DFT results

Calculations on [Cu(H3SiO4)(H2O)] (solvent: water) (linear, singlet, ligand bound by 1 O, protonated at O ×3; ligand, in any protonation state: silicate) with B3LYP-D4/C-PCM with 12 explicit outer waters yield an avg. d(Cu–O_ligand) of 1.861 angstrom, an average Cu–OH₂ bond length of 1.907 angstrom, a number of solute–H···OH₂ hydrogen bonds to the outer waters of 4 and a H-bond count with outer waters (solute as acceptor) of 5.